wurtzite ZnO (P63mc), Sn on Zn's site, charge +1, spin 1/2, about C3v symmetry, nucleus: Zn with 4 O at 1.94 to 2.04 Å, 3.32 Å from the atom with the most spin, mean of 6 alike by HSE06 (remark: probably depends on the cell's size; the isotropic part lacks core polarization) => isotropic ⁶⁷Zn hyperfine coupling a 18.7 MHz, axial ⁶⁷Zn hyperfine coupling b (A∥ = a + 2b) 0.26 MHz
Si4O5N2 in the amorphous state, one CO molecule, single-cell bottleneck in a ring containing 6 silicon, 1 nitrogen and 5 oxygen atoms, center-to-nearest-atom distance 1.98 Å in the pristine glass, closest approach 2.39 Å between C and O by rev-vdW-DF2 on r²SCAN+rVV10 geometries (remark: not checked against measurements; a learned potential made the glass; for the intact gas, which may also react with the glass; a lower site may be missing) => barrier to diffusion (highest point of the easiest path through the glass, relative to the lowest site) 1.85 eV
bare Au(111), ordered monolayer of the carboxylic acid C5H10O2 (R-COOH → RCOO* + ½ H2, R = butyl), 4.58 molecules per nm², 1 per cell by optB88-vdW on rev-vdW-DF2 geometries (remark: not checked against measurements; noisy by about 0.05 eV; without the herringbone reconstruction) => work function of the uncoated surface 5.46 eV
bare TiN(100) surface, phenol adsorbed, 1.16 nm² surface unit cell by optB88-vdW//r²SCAN+rVV10 (remark: not checked against measurements) => molecular adsorption energy (negative if bound) -1.07 eV
clean Si0.75Ge0.25(001)-2×1, reaction PH3(g) → PH2* + H* (dissociative adsorption) at the two atoms of one dimer (bare Si and bare Si), 2.41 nm² cell by transition-state theory on RPBE//r²SCAN+rVV10 (remark: r2SCAN+rVV10 missed its lab check on barriers; one random arrangement of the alloy) => log10 of the rate constant of crossing the barrier in s⁻¹ (from the adsorbed state, 800 °C) 9.2, log10 of the rate constant of crossing the barrier in s⁻¹ (from the adsorbed state, 1000 °C) 9.7
WSi2, (1 1 -1) surface, C11b structure, unreconstructed, vicinal to (110), third lowest-energy edge termination in PBEsol at midway chemical potentials, whose least coordinated atom is W with 5 neighbours, with 1 fewer Si atom per period than the crystal and its terraces would have by PBEsol (remark: not checked against measurements) => work function 4.0 eV
bare RuAl(110) surface, C atom (bonded to O and Co, and to 2 Ru and Al of the surface; one of 3 alike) of intact adsorbed dicobalt hexacarbonyl tert-butylacetylene, adsorption density 1.00 nm⁻² by RPBE ΔSCF on r²SCAN+rVV10 geometries (remark: not checked against measurements; at best metastable, as a reacted form is lower) => core-level C 1s binding-energy shift (relative to C bonded to O and Co in gaseous CCTBA, after adding the adsorbate-free surface's work function) -2.94 eV
α-quartz SiO2, Cu-Al pair (Cu_i–Al_Si), charge +1, spin 1/2, about C1 symmetry, nucleus: Cu with 3 O at 1.86 to 1.99 Å, part of the defect and with the most spin by HSE06 (remark: not checked against measurements) => quadrupole coupling eQVzz/h of ⁶³Cu 76.4 MHz, field-gradient asymmetry η 0.63
gas-phase dissociative electron attachment e⁻ + AlMe(NMe2) → AlMe + NMe2⁻ by CCSD(T)//ωB97X-D3(BJ) (remark: not checked against measurements) => thermochemical threshold energy at 0 K 1.89 eV
the gas-phase reaction Al(CH2CHCH2)I2 → AlI + CH2CHCH2I by transition-state theory on ωB97M-V//PBE0-D3(BJ) with Lindemann falloff (remark: this method missed its lab check on main-group rates; the saddle lies below the separated products; a bond opens before this saddle, over an unknown barrier) => log10 of an upper bound on the rate constant in s⁻¹ (300 °C, in 100 Pa of N2) -9.7
free-standing (010) slab of monoclinic (P21/c) HfO2 with 6 cation layers, H2O adsorbed on both faces, 2 per 26 Å² on each by r²SCAN+rVV10 (remark: the same calculation in HSE06 missed its lab check; sensitive to the arrangement of H; the k-mesh can miss a band edge) => ionisation energy (from the bulk band edge, mean of both faces) 5.96 eV
TaN (tantalum nitride) (P-6m2), migration of the O interstitial, O at the maximum of the energy profile for [001] diffusion, with 3 N and 6 Ta as neighbors by r2SCAN (remark: rough, from a coarse k-mesh) => relaxation volume 7.9 Å³
ferroelectric o-phase (Pca21) Hf0.5Zr0.5O2 (111) layer between two grounded Ru (0001) contacts, 8-cation-layer ordered-alloy film, hcp Ru coherently strained to it, single domain, atomically abrupt interfaces, cubic fluorite as the polarization reference by TASK on r²SCAN+rVV10 geometries (remark: the same calculation in r2SCAN+rVV10 missed its lab check; includes any change in the interface's bonding) => change in the electron barrier on polarization switching (pointing away from the electrode minus toward it) -0.24 eV
c-BN, N vacancy defect (Vac_N), lowest-energy configuration for each charge state by r2SCAN (remark: not checked against measurements) => relaxation volume (charge +1, Fermi level at the valence band top) -0.7 Å³, relaxation volume (charge +1, Fermi level at the conduction band bottom) -0.2 Å³, slope of the formation energy with tensile biaxial strain in the (001) plane (charge +1, Fermi level at the valence band top) 29 meV/%, slope of the formation energy with tensile strain under uniaxial stress along [110] (charge +1, Fermi level at the valence band top) 14 meV/%
decomposition of adsorbed Al(iPr-amd)I2 to adsorbed AlI2 and adsorbed N,N'-diisopropylacetamidinate on the CoAl(110) surface terminated by both aluminum and cobalt, iPr-amd: N,N'-diisopropylacetamidinate by RPBE//rev-vdW-DF2 (remark: this method puts whole depositions too far uphill; an adsorbate has partly split; a bond is so stretched that an adsorbate may be little more than its pieces) => reaction energy (each species adsorbed separately) 1.54 eV
Al(CH3)3* + MoO2Cl2* → Al(CH3)3Cl* + MoO2Cl* on Mo(110) by rev-vdW-DF2 (remark: this method missed its lab check; only an estimate, as no saddle converged) => activation barrier from the separately adsorbed reactants 0.88 eV
interstitial O in amorphous In-Ga-Zn oxide (In:Ga:Zn = 3:1:1), at a site where it rests at charge 0 as a peroxide ion, with O bonded to Ga at 2.08 Å, In at 2.11 Å, and O bonded to In at 2.18 Å, In at 2.24 Å, In at 2.43 Å, Fermi level at the conduction band minimum, against ½O2 by r2SCAN (remark: a learned potential made the glass; not checked against measurements, and a related check on crystals missed; one site in one model) => formation energy (charge 0) 0.85 eV, formation energy (charge -2) -0.65 eV
RuClBr2⁻ formation by electron attachment to gas-phase RuClBr3 with loss of a neutral bromine atom by r²SCAN-D4//ωB97X-D3(BJ) (remark: not checked against measurements) => thermochemical threshold energy at 0 K -1.21 eV
CC(CF3)O(ads) on Rh(211) by RPBE//rev-vdW-DF2 (remark: the same calculation in rev-vdW-DF2 missed its lab check) => formation energy (against CH4(g), H2O(g), HF(g) and H2(g)) 6.41 eV
Ag (Fm-3m), F trapped at a vacancy, vacancy creation plus F insertion beside 12 Ag, HF dissociating to supply F and give off H2 by RPBE on rescaled r²SCAN geometries (remark: not checked against measurements; it has a very soft mode at the vacancy, so its vibrations are rough) => solution energy (with zero-point energy from r2SCAN) 1.24 eV
intermetallic LuAg2 (I4/mmm), structure optimized with r2SCAN by r²SCAN + spin-orbit coupling => mean Fermi velocity 8.20 ×10⁵ m/s
a-MoO3 surface (4.1 OH nm⁻²) representing the native oxide of molybdenum, reaction O-[C3H9Si]* + HfCl4 → O-HfCl3* + [C3H9Si]Cl at a full inhibitor layer of (dimethylamino)trimethylsilane (bound by SiMe3(NMe2) + H* → SiC3H9* + C2H7N; 2.7 per nm²), cell footprint 1.46 nm², gas pressure set to 10 Pa by transition-state theory on ωB97M-V//r²SCAN+rVV10 (remark: not checked against measurements; an unconfirmed saddle; one patch of a glass that a learned potential made; with estimated vibrations) => log10 of the net rate per site in s⁻¹, ignoring competing reactions (150 °C) -7.0, log10 of the net rate per site in s⁻¹, ignoring competing reactions (250 °C) -5.7, log10 of the net rate per site in s⁻¹, ignoring competing reactions (350 °C) -4.9
AlMe3 adsorbed on AlN(10-10), with one F on each top Al and one H on each top N, not dissociated, surface concentration 1.08E14 cm-2 by HSE06-D3//r²SCAN+rVV10 (remark: not checked against measurements) => adsorption energy (against half a free Al2Me6 molecule) -0.46 eV
the reaction Cu(hfac)(vtms)* + O* → Cu(CF3C(O)CC(CF3)O)(vtms)* + OH* on Cu(111), hfac: hexafluoroacetylacetonate, vtms: vinyltrimethylsilane, SiC5H12 by optB88-vdW//rev-vdW-DF2 (remark: this method puts whole depositions too far uphill) => reaction energy (each species adsorbed separately) 0.02 eV